Computed values

compound  symmetry  system  method  formation energy of a neutral Cu vacancy including the random phase approximation correction [eV]
AgCuHgSiSe₄  I4̄  neutral Cu vacancy (V_Cu)  r²SCAN with the RPA's correction  0.63
Cu₂InBSe₄  I4̄  neutral Cu vacancy (V_Cu)  r²SCAN+rVV10 with the RPA's correction  0.48